HCl adsorbed on Ge(100)-(2×1) with one OH and one H per dimer, all OH on the same side of the row, coverage 0.78 per nm², reacted: split into Cl (on Ge) and OH2 (with OH from the surface, unbound), 1 Cl-H bond opened by r2SCAN+rVV10 (remark: not checked against measurements; other products may be lower) => reactive adsorption energy from the gas (negative if exothermic) -1.23 eV
MeCHO adsorbed on amorphous SiO2 with 4.1 OH per nm², coverage 0.69 per nm², reacted: its O on 1 Si, 1 of its C on 1 O, inserted into a surface bond, and in the surface 1 Si-O bond opened by ωB97M-V//r2SCAN+rVV10 (remark: the same calculation in r2SCAN+rVV10 missed its lab check; one small patch, and a learned potential made the glass; the surface is metastable, as it has a lower form; other products may be lower) => reactive adsorption energy from the gas (negative if exothermic) -1.57 eV
Cl2 adsorbed on Ru(0001), with a full layer of H in fcc hollows, coverage 0.99 per nm², reacted: split into 2 × Cl (on Ru), 1 Cl-Cl bond opened by rev-vdW-DF2 (remark: not checked against measurements; other products may be lower) => reactive adsorption energy from the gas (negative if exothermic) -1.95 eV
adsorbed HfCl4 on the hydroxylated (-111) surface of monoclinic HfO2, with 2.3 terminal and 2.3 bridging OH groups per nm², coverage 0.76 per nm², reacted: split into HfCl3 (on Hf and O) and Cl (on Hf), 1 Hf-Cl bond opened by ωB97M-V//r2SCAN+rVV10 (remark: not checked against measurements; other products may be lower) => reactive adsorption energy from the gas (negative if exothermic) -3.32 eV
SiHCl3 on a clean silicon (100) surface, p(2×2) reconstruction with asymmetric (buckled) dimers, coverage 0.85 per nm², reacted: split into SiHCl2 (on Si) and Cl (on Si), 1 Si-Cl bond opened by rev-vdW-DF2//r2SCAN+rVV10 (remark: the same calculation in r2SCAN+rVV10 missed its lab check; other products may be lower) => reactive adsorption energy from the gas (negative if exothermic) -2.30 eV
ClF3 on bare θ-phase TaN(0001) terminating in Ta, coverage 1.12 per nm², reacted: split into Cl (on Ta) and 3 × F (on Ta), 3 Cl-F bonds opened by vdW-DF2 (remark: the same calculation in r2SCAN+rVV10 missed its lab check; the surface is metastable, as it has a lower form) => reactive adsorption energy from the gas (negative if exothermic) -15.70 eV
SiHCl3 on Mo(110) bearing a (2×1) half layer of O at threefold sites, coverage 0.89 per nm², reacted: split into SiHCl2 (on O) and Cl (on Mo), 1 Si-Cl bond opened by rev-vdW-DF2 (remark: not checked against measurements; other products may be lower) => reactive adsorption energy from the gas (negative if exothermic) -1.73 eV
HCl on clean AlN(10-10), coverage 1.08 per nm², reacted: split into Cl (on Al) and H (on N), 1 Cl-H bond opened by RPBE-D3//r2SCAN+rVV10 (remark: not checked against measurements) => reactive adsorption energy from the gas (negative if exothermic) -3.26 eV
NH3 on hydroxylated anatase TiO2(001) with 4.7 terminal OH per nm², coverage 0.78 per nm², reacted: NH4 (with H from the surface, unbound) by ωB97M-V//r2SCAN+rVV10 (remark: not checked against measurements; the real surface's reconstruction is left out; other products may be lower) => reactive adsorption energy from the gas (negative if exothermic) -0.78 eV
AlMe3 adsorbed on the bare tantalum (110) surface, coverage 0.81 per nm², reacted: split into AlC2H5 (on Ta), H (on Ta) and CH3 (on Ta), 1 Al-C and 1 C-H bonds opened by vdW-DF2 (remark: the same calculation in r2SCAN+rVV10 missed its lab check; counts from the monomer, though the vapour can be largely dimers; other products may be lower) => reactive adsorption energy from the gas (negative if exothermic) -1.87 eV
PCl3 adsorbed on a bare CoSi2(111) slab with a Si-Co-Si surface trilayer, coverage 0.91 per nm², reacted: split into P (on Co and Si), 2 × Cl (on Si) and Cl (on Co and Si), 3 P-Cl bonds opened by rev-vdW-DF2 (remark: not checked against measurements; other products may be lower) => reactive adsorption energy from the gas (negative if exothermic) -3.29 eV
InEt3 adsorbed on hydroxylated wurtzite ZnO(0001), with 5.6 bridging OH per nm², coverage 0.92 per nm², reacted: split into InC4H10 (on O) and C2H5 (on Zn), 1 In-C bond opened by HSE06-D3//r2SCAN+rVV10 (remark: not checked against measurements; the slab has an unscreened polarization field; other products may be lower) => reactive adsorption energy from the gas (negative if exothermic) -2.55 eV
SiMeCl3 adsorbed on bare NiAl(110), coverage 1.08 per nm², reacted: split into SiCH3Cl2 (on Ni) and Cl (on Al and Ni), 1 Si-Cl bond opened by r2SCAN+rVV10 (remark: this method missed its lab check; other products may be lower) => reactive adsorption energy from the gas (negative if exothermic) -1.41 eV
SiCl4 adsorbed on GaN(0001), with H on three in four of the top Ga atoms, coverage 0.95 per nm², reacted: split into SiH2Cl2 (with H2 from the surface, on Ga) and 2 × Cl (on Ga), 2 Si-Cl bonds opened by rev-vdW-DF2//r2SCAN+rVV10 (remark: not checked against measurements; the slab has an unscreened polarization field; other products may be lower) => reactive adsorption energy from the gas (negative if exothermic) -1.32 eV
HF on the pristine TiO2-terminated (001) surface of tetragonal SrTiO3, coverage 0.83 per nm², reacted: split into F (on Ti) and H (on O), 1 F-H bond opened by HSE06-D3//r2SCAN+rVV10 (remark: not checked against measurements; the real surface's reconstruction is left out; other products may be lower) => reactive adsorption energy from the gas (negative if exothermic) -1.96 eV
adsorbed SiCl4 on bare Rh(111), coverage 1.01 per nm², reacted: split into SiCl3 (on Rh) and Cl (on Rh), 1 Si-Cl bond opened by rev-vdW-DF2 (remark: the same calculation in r2SCAN+rVV10 missed its lab check; other products may be lower) => reactive adsorption energy from the gas (negative if exothermic) -2.44 eV
ZrCp(NMe2)3 adsorbed on bare Ir(111), coverage 0.98 per nm², reacted: split into ZrC9H17N2 (on Ir) and C2H6N (on Ir), 1 Zr-N bond opened by r2SCAN+rVV10 (remark: this method missed its lab check; other products may be lower) => reactive adsorption energy from the gas (negative if exothermic) -3.62 eV
GaEt3 adsorbed on bare W(110), coverage 0.88 per nm², reacted: split into GaC4H10 (on W) and C2H5 (on W), 1 Ga-C bond opened by r2SCAN+rVV10 (remark: this method missed its lab check; other products may be lower) => reactive adsorption energy from the gas (negative if exothermic) -3.48 eV
SiH2Cl2 on C-type (bixbyite) In2O3(111) after fluorination to 3.4 bridging F per square nanometre, coverage 0.56 per nm², reacted: split into SiH2Cl (on O) and Cl (on In), 1 Si-Cl bond opened by ωB97M-V//r2SCAN+rVV10 (remark: not checked against measurements; other products may be lower) => reactive adsorption energy from the gas (negative if exothermic) -1.85 eV
H2S/r-GeO2(110) (clean), coverage 0.93 per nm², reacted: split into SH (on Ge) and H (on O), 1 S-H bond opened by r2SCAN+rVV10 (remark: not checked against measurements; depends on the slab's thickness) => reactive adsorption energy from the gas (negative if exothermic) -1.58 eV
AlMeCl2 adsorbed on bare RuAl(110), coverage 1.00 per nm², reacted: split into AlCH3Cl (on Ru) and Cl (on Al and Ru), 1 Al-Cl bond opened by r2SCAN+rVV10 (remark: this method missed its lab check; counts from the monomer, though the vapour can be largely dimers; other products may be lower) => reactive adsorption energy from the gas (negative if exothermic) -2.58 eV
AlMe2Cl adsorbed on InP(100)-(2×2), ending in P dimers with one H each, coverage 0.72 per nm², reacted: split into AlCH3Cl (on P) and CH3 (on P), 1 Al-C bond opened by r2SCAN+rVV10 (remark: not checked against measurements; counts from the monomer, though the vapour can be largely dimers; other products may be lower) => reactive adsorption energy from the gas (negative if exothermic) -2.14 eV
MeCHO adsorbed on β-Si3N4(0001) with 6.0 NH2 and 6.0 NH per nm², coverage 0.67 per nm², reacted: C2H6NO (with NH2 from the surface, on Si) by r2SCAN+rVV10 (remark: not checked against measurements; other products may be lower) => reactive adsorption energy from the gas (negative if exothermic) -1.20 eV
Co(CO)3(NO) on clean C54-TiSi2(001), coverage 0.64 per nm², reacted: split into CoC3O3 (on Si and Ti), N (on Si and Ti) and O (on Si and Ti), 1 Co-N and 1 N-O bonds opened by rev-vdW-DF2 (remark: not checked against measurements; the thin slab distorts; the surface is metastable, as it has a lower form; other products may be lower) => reactive adsorption energy from the gas (negative if exothermic) -7.49 eV